| Formula | Space group | System | Theory | Calculated lowest direct bandgap [eV] |
|---|---|---|---|---|
| GeSiO$_4$ | Cmmm, #65 | -1% biaxial strain in the (001) plane | mBJ | 4.918 |